Computed values

Calculations on a zinc atom occupying a platinum lattice site in Nb2Mn3Pt (#166) (on 1 of 4 sublattice sites) with r2SCAN meta-GGA yield an a of 4.741 angstrom, a unit-cell parameter c of 12.66 angstrom, a ⟨d⟩ from the doped site to its 12 NNs of 2.638 angstrom and a volume change per atom of -0.899 %.
With DFT (PBEsol), we obtain for a (110) film of VFeGa (about 10 Å thick) an a of 4.020 angstrom, a b-axis lattice constant of 8.984 angstrom, an average distance from each atom to its closest neighbor of 2.341 angstrom and a vertical height h between the lowest and highest atoms of 8.622 angstrom.
Calculations on Zr5RhZn4 (#123) with r2SCAN meta-GGA yield an a of 3.333 angstrom, a unit-cell parameter c of 16.39 angstrom, a density of 7.484 g/cc, an average distance from each atom to its closest neighbor of 2.864 angstrom and a separation of the closest pair of atoms of 2.838 angstrom.
With r2SCAN meta-GGA, we obtain for Pd substituting for Cu in Cu3Sn (P63/mmc) (1 in 18) an a of 5.529 angstrom, a unit-cell parameter c of 4.289 angstrom, a ⟨d⟩ from the doped site to its 12 NNs of 2.736 angstrom and a volume change per atom of 1.029 %.